Computed values

r2SCAN meta-GGA gives orthorhombic Mn2CoNi3Au2N in Fmm2 (remark: doubtful: it includes the strain energy of another functional's geometry) an energy of mixing ΔE_mix (reference states: Mn2Ni4Au2N and Mn2Co4Au2N, both in space group I4/mmm) of 10.06 meV per atom.